Formula, Symmetry, System, Theory, Result
GaAl4N5, Imm2, "+1% uniaxial strain along [100], other dimensions held", r²SCANh, computed Eg^dir 4.501 eV
V2TaC2, "R-3m, no. 166", -, r²SCAN+SOC, density of states N(E) averaged over approximately EF ± 0.2 eV 0.493 states/eV per atom